We ran transition-state theory on rev-vdW-DF2//r²SCAN+rVV10 on the reaction SiCl4(g) → SiCl3* + Cl* (dissociative adsorption) at two bonded surface atoms (bare Si and bare Si) on otherwise hydrogen-terminated Si(110) surface (surface cell area 1.25 nm²) (remark: r2SCAN+rVV10 missed its lab check on barriers) and found that its common logarithm of the rate constant in s⁻¹ for the adsorbed reactant to cross the barrier at 800 °C is 10.1 and its common logarithm of the rate constant in s⁻¹ for the adsorbed reactant to cross the barrier at 1000 °C is 10.4.